First-principles data

La₃Co₃Sb (P6₃/m), Bi_Sb center, sublattice concentration 1/4 | r2SCAN | mean distance from the doped site to its 9 nearest neighbours 3.515 Å | change in volume per atom 1.035 %
Ba₂LaRuO₆ (R3̄), W_Ba center, sublattice concentration 1/8 | r2SCAN (remark: not the ground state) | mean distance from the doped site to its 9 nearest neighbours 2.405 Å | change in volume per atom -0.337 %
perovskite LaNiO₃ (R3̄c), Hf_La center, sublattice concentration 1/8 | r2SCAN (remark: doubtful: the result may have an error that comes from the set-up or the analysis) | mean distance from the doped site to its 9 nearest neighbours 2.446 Å
Ruddlesden–Popper Sr₃Ti₂O₇ (I4/mmm), Ir_Sr center (9-fold site), sublattice concentration 1/12 | HSE06 (remark: doubtful: the result may have an error that comes from the set-up or the analysis) | mean distance from the doped site to its 9 nearest neighbours 2.722 Å
Cs₃PoSe (P6̄), Sb_Po center (site 2 of 2), sublattice concentration 1/6 | r2SCAN | mean distance from the doped site to its 9 nearest neighbours 4.044 Å | change in volume per atom 0.147 %